Simulation summary

* the Si vacancy on Si/Y-terminated CrB-type YSi(001), ideal cut: DFT-PBEsol (remark: the same calculation in r2SCAN missed its lab check on pure metals' adatoms; this ideal face wouldn't be stable in equilibrium) migration barrier (along [100]) 1.56 eV, activation energy of diffusion, formation plus migration (along [100], stoichiometric crystal at 300 °C) 2.51 eV, migration barrier (across [100]) 2.36 eV, activation energy of diffusion, formation plus migration (across [100], stoichiometric crystal at 300 °C) 3.32 eV
* an O vacancy with added 2 H near the interface of amorphous HfO2 on amorphous In2O3, 0.6 Å into the amorphous In2O3 from interface 1: DFT (r2SCAN) (remark: one site in one model; a lower structure may be missing; the passivant doesn't stay bonded at the defect; includes a wider rearrangement of the stack; not checked against measurements) binding energy (positive if bound) relative to 2 free H atoms (Fermi level at the VBM of amorphous In2O3) 10.52 eV, binding energy (positive if bound) relative to 2 free H atoms (Fermi level at mid-gap of amorphous In2O3) 9.40 eV, binding energy (positive if bound) relative to 2 free H atoms (Fermi level at the CBM of amorphous In2O3) 8.27 eV